First-principles data

Formula; Space group; System; Functional; Remark; Result
CaCoNi2Ga4; R-3m; (11-20) surface, 4.0 Å film; HSE12s; -; density of electronic states g(E) within roughly 0.2 eV on either side of the Fermi level 0.523 states/eV per atom
RbCl2; #139; selenium dopant on a chlorine site (6-fold site), substituted fraction x = 1/20; SevenNet-l3i5 (machine-learned potential); doubtful: the cell's symmetry or starting geometry may have kept it from a lower structure; ΔE_sub 1.6 eV
CaMgAl4; #216; -; GGA-PBEsol; -; Poisson's ratio (Voigt–Reuss–Hill average) 0.311
CsBiSTe; R3m; (11-20) surface, 10.9 Å film; HSE06 hybrid DFT; -; "mean distance to the closest neighbouring atom 2.891 Å; distance between the top and bottom atomic planes of the slab 10.08 Å; smallest interatomic separation 2.510 Å"
La3Zn2Al; #123; (110) surface, 10.4 Å thick film; r²SCAN+SOC; -; density of electronic states g(E) within roughly 0.2 eV on either side of the Fermi level 0.851 states/eV per atom
α-germanium telluride; #160; lead dopant on a germanium site, substituted fraction x = 1/27; GGA-PBEsol; -; ΔE_sub -0.3 eV
H8N2ClF; #216; -; MS2; -; formation energy from the elements -0.7 eV/atom
Pd6Cu2Ge; #189; (10-10) surface, 18.8 Å thick film; r2SCAN meta-GGA; -; "mean distance to the closest neighbouring atom 2.554 Å; distance between the top and bottom atomic planes of the slab 17.11 Å; smallest interatomic separation 2.477 Å"
La2Pd4GeAs3; #21; phosphorus dopant on an arsenic site (5-fold site), substituted fraction x = 1/9; HSE06 hybrid DFT; -; density of electronic states g(E) within roughly 0.4 eV on either side of the Fermi level 0.328 states/eV per atom
Y6In2N; Fm-3m; (111) surface, 16.6 Å film; HSE06 hybrid DFT; -; density of electronic states g(E) within roughly 0.2 eV on either side of the Fermi level 0.729 states/eV per atom
BaW3Se3; #176; -; optPBE-vdW; -; calculated band gap Eg 0.0 eV
sigma-nickel pyrophosphate; -; (010) surface, 9.8 Å thick film; r²SCAN+rVV10; not the ground state; ionization potential 7.0 eV
WAl12; #204; beryllium dopant on an aluminum site, dopant: Be, 4.17%; GGA-PBEsol; -; density of electronic states g(E) within roughly 0.4 eV on either side of the Fermi level 0.382 states/eV per atom
Ca3Ta3WN8; #166; carbon dopant on a nitrogen site (6-fold site), substituted fraction x = 1/16; GGA-PBEsol; -; density of electronic states g(E) within roughly 0.4 eV on either side of the Fermi level 0.339 states/eV per atom
Zr4VN4; #87; (110) surface, 9.8 Å thick film; r²SCAN+rVV10; -; work function φ 2.7 eV
ordered AlAs0.4P0.4Sb0.2; #44; -; DD-RSH-CAM; -; calculated band gap Eg 1.5 eV
GaGe2Bi; #122; (110) surface, 4.2 Å thick film; HSEsol; -; work function φ 4.4 eV
LiScRhSb; #216; nickel dopant on a rhodium site, substituted fraction x = 1/8; r2SCAN meta-GGA; -; "calculated largest Eg near the Fermi energy 0.876 eV; calculated energy of the lowest unoccupied state relative to the highest occupied state 0.000 eV"
Ca2Al3Si4; #4; magnesium dopant on a calcium site (site 1 of 2), substituted fraction x = 1/8; r2SCAN meta-GGA; -; density of electronic states g(E) within roughly 0.4 eV on either side of the Fermi level 0.323 states/eV per atom
ZrV3C4; R-3m; (11-20) surface, 7.5 Å film; vdW-DF3-opt1; doubtful: it includes the strain energy of another functional's geometry; surface energy σ 3.2 J/m²
SnSb2Te4; #166; gold dopant on a tin site, substituted fraction x = 1/4; r²SCAN+rVV10; -; "unit-cell edge length a 4.296 Å; cell parameter along the c axis 41.24 Å; ⟨d⟩ from the doped site to its 6 NNs 2.980 Å; per-atom volume change ΔV/V0 -3.666 %"
MnPt9Sn2; P4/mmm; neutral Pt vacancy (site 1 of 4), 24-atom cell, from the pure elements; r²SCAN+rVV10; doubtful: it includes the strain energy of another functional's geometry; E_form 2.3 eV
BiFeAl2O6; #146; neutral aluminum-site vacancy (site 2 of 2), 40 atoms per supercell, pure elements as reference; HSE06 hybrid DFT; "not the ground state; doubtful: it includes the strain energy of another functional's geometry"; E_form 11.4 eV
Bi2S2Se; #166; 2D form, number of layers: 1; rVV10; -; formation energy from the elements -0.4 eV/atom